DFT results

With DFT-r2SCAN, we obtain for the recoil ejection of Mo from the surface of F/Mo(100) at a coverage of 2.5 atoms/nm² (kick along the outward normal to Mo, 9 Mo-Mo and 1 Mo-F bonds to the surface, 1.70 Å below the highest atom, 0.79 nm² cell at 0 K) a mean length of its Mo–Mo bonds with the surface prior to the kick of 2.92 Å, an interatomic distance in the Mo–F bond to the surface before momentum transfer of 2.15 Å, a net Bader charge of the kicked molybdenum atom prior to recoil of 0.24 e, an average net atomic charge (Bader) per F atom bonded to it before the recoil is applied of -0.72 e and an average net atomic charge (Bader) per Mo atom bonded to it before the recoil is applied of 0.06 e.